Computed values

According to LDA, C2Ge3Hg (P3m1) (remark: doubtful: it includes the strain energy of another functional's geometry) has a formation energy from the elements of 1.0 eV atom⁻¹.